| crystal | symmetry | experimental value | functional | remark | formation energy [eV/atom] |
|---|---|---|---|---|---|
| NbSiC2 | P3m1, no. 156 | - | PET-MAD-S 1.6 (machine-learned potential) | - | -0.07 |
| MgZn3O4 | Imm2, no. 44 | - | PBE+D3(BJ) | doubtful: it includes the strain energy of another functional's geometry | -1.71 |
| TaNbWC3 | Imm2, no. 44 | - | GGA-PBEsol | - | -0.38 |
| WMo3Te8 | Pmm2, no. 25 | - | LDA | doubtful: it includes the strain energy of another functional's geometry | -0.23 |
| InAlPAs | R3m, no. 160 | - | PET-MAD-S 1.6 (machine-learned potential) | - | -0.48 |
| rhombohedral indium sesquioxide | - | formation enthalpy = -925.92 kJ/mol, or -1.9193 eV/atom (α, 298 K) | GGA-PBEsol | doubtful: it includes the strain energy of another functional's geometry | -1.57 |
| HfWO5 | Amm2, no. 38 | - | GGA-PBEsol | - | -2.69 |
| TaRe2 | I4/mmm, no. 139 | - | rSCAN | doubtful: it includes the strain energy of another functional's geometry | -0.15 |